The (111) surface plane of TiPd₁₂ in Im3̄, No. 204 was studied in DFT-r2SCAN, where its work function φ equals 4.82 eV.
The (101) surface plane of MnGaN₂ in I4̄2d, No. 122 was studied in DFT-r2SCAN, where its surface energy equals 1.84 J/m2.
Ag₃AsO₄ in P4̄3n, No. 218 was studied in DFT-HSE06, where its magnetic moment per atom equals 0.00 μ_B/atom.
Within DFT-r2SCAN, the (101̄0) surface plane of Ti₃N in R3̄c, No. 167 is found to have a work function φ of 3.18 eV.